| formula | case | method | remark | result |
|---|---|---|---|---|
| Rh(111) (clean) | band of the symmetric Rh-C stretch of C bonded to O and three Rh (mixed with the motion of the slab's own bonds; one mode per cell) at the reacting site after the step Ni(CO)4 → Ni(CO)3* + CO*, computational cell 1.0 nm² in area | rev-vdW-DF2 | the product may have lower forms | bond length averaged over the stretching bonds 2.076 Å |
| (2×2)-O/Ru(0001), 0.25 ML in hcp hollow sites | band of the symmetric Ru-C stretch of CH bonded to two C and Ru (one mode per cell) at the reacting site after the step RuCp2 → C10H9Ru* + H* (RuCp2 dissociates at a C-H bond of a ring), computational cell 1.0 nm² in area | r2SCAN+rVV10 | the product may have lower forms | bond length averaged over the stretching bonds 2.187 Å; bond-projected interatomic force constant in Cartesian coordinates 6.1 eV/Å²; weight of the assigned motion in the band 65 % |
| otherwise H-covered Si(110) | band of the Si-H stretch of SiH bonded to three Si (2 modes per cell) at the reacting site before the step Br* + H* → HBr(g) (at two bonded surface atoms (Ge-Br and Ge-H)), 1.3 nm² cell | r2SCAN+rVV10 | - | bond length averaged over the stretching bonds 1.489 Å; bond-projected interatomic force constant in Cartesian coordinates 16.3 eV/Å² |
| Co(0001) (clean) | band of the C-N stretch of NH bonded to C and two Co (one mode per cell) at the reacting site after the step aniline → NHPh* + H* (aniline dissociates at a bond to H), computational cell 0.8 nm² in area | GGA-PBEsol | the product may have lower forms | bond length averaged over the stretching bonds 1.397 Å |
| (-111) facet of monoclinic HfO2 hydroxylated to 2.3 terminal and 2.3 bridging OH sites per nm² | band of the symmetric Al-C stretch of CH2 bonded to Al and C (mixed with the Hf-O stretch of OH bonded to Al and Hf; one mode per cell) at the reacting site after the step O-H* + AlEt3 → O-AlEt2* + C2H6, computational cell 1.3 nm² in area | r2SCAN+rVV10 | the product may have lower forms | bond length averaged over the stretching bonds 1.998 Å; bond-projected interatomic force constant in Cartesian coordinates 9.9 eV/Å²; weight of the assigned motion in the band 51 % |
| β-Si3N4(0001) with 6.0 NH2/nm² and 6.0 NH/nm² | band of the symmetric N-H stretch of hydrogen-bonded NH2 bonded to Hf and Si (one mode per cell) at the reacting site after the step N-H* + HfI4 → N-HfI3* + HI, computational cell 1.5 nm² in area | r2SCAN+rVV10 | the product may have lower forms | bond length averaged over the stretching bonds 1.018 Å; bond-projected interatomic force constant in Cartesian coordinates 39.0 eV/Å²; dHB(H···I/N) 2.37 Å |
| Mo(110) (clean) | band of the antisymmetric C-H stretch of CH3 bonded to N (2 modes per cell) at the reacting site before the step NMe2* + H* → HNMe2 (earlier: HNMe2 dissociates at a bond to H), computational cell 1.1 nm² in area | r2SCAN+rVV10 | - | bond length averaged over the stretching bonds 1.099 Å; bond-projected interatomic force constant in Cartesian coordinates 28.3 eV/Å² |
| α-cristobalite SiO2(101) with 4.9 single silanols per nm² | band of the Hf-O stretch of OH bonded to Hf (mixed with the bend of OH bonded to Hf; one mode per cell) at the reacting site after the step Hf-O-H* + SiMe3(NMe2) → Hf-O-SiMe3* + HNMe2 (earlier: HfCl4 binds at O-H and loses Cl as HCl, then H2O replaces the grafted group's Cl with OH, releasing HCl (three times)), 1.6 nm² cell | GGA-PBEsol | another conformer than in r2SCAN+rVV10; the product may have lower forms | bond length averaged over the stretching bonds 1.998 Å |
| a-InGaZnO4 surface at a coverage of 6.9 OH/nm² | band of the O-H stretch of OH bonded to Ga and In (one mode per cell) at the reacting site before the step O-H* + TiCl4 → O-TiCl3* + HCl, computational cell 1.2 nm² in area | rev-vdW-DF2 | one small patch, and a learned potential made the glass | bond length averaged over the stretching bonds 0.975 Å |
| dimerized Ge(100) slab (2×1 reconstruction, one terminal H per dimer atom) | band of the N-C stretch of CH2 bonded to C and N (mixed with the rock of CH3 bonded to N; the higher in wavenumber of 2 such; one mode per cell) at the reacting site after the step Ge-H* + Hf(NEtMe)4 → Ge-Hf(NEtMe)3* + HNEtMe, computational cell 1.3 nm² in area | GGA-PBEsol | the product may have lower forms | bond length averaged over the stretching bonds 1.443 Å |
| bare Al(111) | band of the antisymmetric Si-C stretch of CH3 bonded to Si (one mode per cell) at the reacting site after the step SiMe3* → SiMe2* + Me* (earlier: SiMe3(NMe2) dissociates at its bond to NMe2), 1.1 nm² cell | rev-vdW-DF2 | the product may have lower forms | bond length averaged over the stretching bonds 1.931 Å |
| bare TiN(100) | band of the N-Hf stretch of Hf bonded to three Cl and N (mixed with the Ti-N stretch of N bonded to Hf and five Ti; one mode per cell) at the reacting site after the step HfCl4 → HfCl3* + Cl*, computational cell 1.2 nm² in area | rev-vdW-DF2 | the product may have lower forms | bond length averaged over the stretching bonds 2.041 Å |
| bare Ir(111) | band of the antisymmetric Co-C stretch of CH bonded to two C and Co (2 modes per cell) at the reacting site after the step CoCp(CO)2 → Co(C5H5)(CO)* + CO*, 1.0 nm² cell | GGA-PBEsol | the product may have lower forms | bond length averaged over the stretching bonds 2.064 Å |
| bare AlN(10-10) | band of the C-H stretch of CH3 bonded to N (the 3rd highest in wavenumber of 6 such; one mode per cell) at the reacting site after the step Hf(NMe2)4 → Hf(NMe2)3* + NMe2*, computational cell 0.9 nm² in area | r2SCAN+rVV10 | the product may have lower forms | bond length averaged over the stretching bonds 1.092 Å; bond-projected interatomic force constant in Cartesian coordinates 29.7 eV/Å² |
| GaN(10-10), with one NH2 on each top Ga and one H on each top N | band of the Ga-N stretch of NH2 bonded to Ga (2 modes per cell) at the reacting site after the step N-H* + HfCl4 → N-HfCl3* + HCl, 1.0 nm² cell | GGA-PBEsol | the product may have lower forms | bond length averaged over the stretching bonds 1.877 Å |
| Si0.5Ge0.5(100) bearing OH at the Si end and H at the Ge end of each dimer, zigzagging along the dimer row | band of the Si-O stretch of OH bonded to Si (mixed with the bend of OH bonded to Si; motion of the slab's own bonds; the higher in wavenumber of 2 such; one mode per cell) at the reacting site before the step O-H* + Hf(NMe2)4 → O-Hf(NMe2)3* + HNMe2, computational cell 1.2 nm² in area | GGA-PBEsol | one random arrangement of the alloy | bond length averaged over the stretching bonds 1.670 Å |
| hydroxylated α-Al2O3(0001) (15.3 bridging OH/nm²) | band of the Al-O stretch of OH bonded to two Al (one mode per cell) at the reacting site after the step O-H* + RuCp2 → O-Ru(C5H5)* + CpH, computational cell 1.4 nm² in area | rev-vdW-DF2 | the product may have lower forms | bond length averaged over the stretching bonds 1.835 Å |